Calculated properties

Co2P2O7 (space group P21/c)
functional: r2SCAN+U
root-mean-square displacement of Co along one axis at 298 K: 0.085 Å
root-mean-square displacement of P along one axis at 298 K: 0.068 Å
root-mean-square displacement of O along one axis at 298 K: 0.099 Å

PdNa2S2 (space group Cmc21)
functional: DFT (r2SCAN)
root-mean-square displacement of Na along one axis at 298 K: 0.142 Å
root-mean-square displacement of Pd along one axis at 298 K: 0.092 Å
root-mean-square displacement of S along one axis at 298 K: 0.107 Å

Ni4Y3B4C3 (space group I4/mmm)
functional: DFT (r2SCAN)
root-mean-square displacement of Y along one axis at 298 K: 0.062 Å
root-mean-square displacement of Ni along one axis at 298 K: 0.064 Å
root-mean-square displacement of B along one axis at 298 K: 0.075 Å
root-mean-square displacement of C along one axis at 298 K: 0.070 Å

vacancy-ordered double perovskite SnCs2Br6 (space group Fm-3m)
functional: r2SCAN+rVV10
root-mean-square displacement of Cs along one axis at 298 K: 0.167 Å
root-mean-square displacement of Sn along one axis at 298 K: 0.131 Å
root-mean-square displacement of Br along one axis at 298 K: 0.160 Å

Bi2MgCa2 (space group Cmc21)
functional: r2SCAN+rVV10
root-mean-square displacement of Ca along one axis at 298 K: 0.141 Å
root-mean-square displacement of Mg along one axis at 298 K: 0.124 Å
root-mean-square displacement of Bi along one axis at 298 K: 0.122 Å

cotunnite-type SnCl2 (space group Pnma)
functional: r2SCAN+rVV10
root-mean-square displacement of Sn along one axis at 298 K: 0.189 Å
root-mean-square displacement of Cl along one axis at 298 K: 0.164 Å

ZnSr3ON2 (space group P4/mmm)
functional: DFT (r2SCAN)
root-mean-square displacement of Sr along one axis at 298 K: 0.083 Å
root-mean-square displacement of Zn along one axis at 298 K: 0.087 Å
root-mean-square displacement of O along one axis at 298 K: 0.102 Å
root-mean-square displacement of N along one axis at 298 K: 0.092 Å

Cu4Zr3Si2 (space group P-62m)
functional: DFT (r2SCAN)
root-mean-square displacement of Zr along one axis at 298 K: 0.066 Å
root-mean-square displacement of Cu along one axis at 298 K: 0.077 Å
root-mean-square displacement of Si along one axis at 298 K: 0.067 Å

Ta9NbO25 (space group I-4)
functional: DFT (r2SCAN)
root-mean-square displacement of Ta along one axis at 298 K: 0.062 Å
root-mean-square displacement of Nb along one axis at 298 K: 0.076 Å
root-mean-square displacement of O along one axis at 298 K: 0.092 Å

Er2Na2B2TeO10 (space group P21/c)
functional: DFT (r2SCAN)
root-mean-square displacement of Na along one axis at 298 K: 0.127 Å
root-mean-square displacement of Er along one axis at 298 K: 0.064 Å
root-mean-square displacement of B along one axis at 298 K: 0.075 Å
root-mean-square displacement of Te along one axis at 298 K: 0.060 Å
root-mean-square displacement of O along one axis at 298 K: 0.086 Å

CoZn3O4 (space group Pmn21)
functional: r2SCAN+U
root-mean-square displacement of Zn along one axis at 298 K: 0.088 Å
root-mean-square displacement of Co along one axis at 298 K: 0.086 Å
root-mean-square displacement of O along one axis at 298 K: 0.086 Å

Ba2BO3Br (space group P-3m1)
functional: DFT (r2SCAN)
root-mean-square displacement of Ba along one axis at 298 K: 0.099 Å
root-mean-square displacement of B along one axis at 298 K: 0.092 Å
root-mean-square displacement of O along one axis at 298 K: 0.110 Å
root-mean-square displacement of Br along one axis at 298 K: 0.128 Å